Computed values

Task: estimate the PBEsol ΔSCF on r2SCAN+rVV10 geometries result for a surface O atom (bonded to Si, and to Mn of the adsorbate; accepting an H bond from O; 0.4 Å below the adsorbate-free surface's top heavy atom) beside the adsorbed product of the step O-H* + Mn(EtCp)2 → O-Mn(EtCp)* + EtCpH on hydroxylated α-cristobalite SiO₂(101) (single silanols, 4.9 OH/nm²) (coverage 0.61 per nm²) (remark: its lab check passed, but had no case like this; the product may have lower forms).
Answer: core-level O 1s binding energy (from the vacuum level of the adsorbate-free surface, calibrated to one measured line) 536.29 eV and core-level O 1s binding-energy shift (relative to the substrate's own line) -1.66 eV

Task: estimate the optB88-vdW//rev-vdW-DF2 result for decomposition of adsorbed Ir(CH₂CHCH₂)₃ to adsorbed Ir(CH₂CHCH₂)₂ and adsorbed CH₂CHCH₂ on Ir(111) with 5.0 preadsorbed O atoms per nm² (1.61 nm² cell) (remark: the same calculation in rev-vdW-DF2 missed its lab check on clean surfaces' barriers; DFT didn't follow the whole path; the clean surface's value is doubtful; it binds differently on the clean surface).
Answer: energy of the transition state less that on the clean surface, both relative to the gas -0.10 eV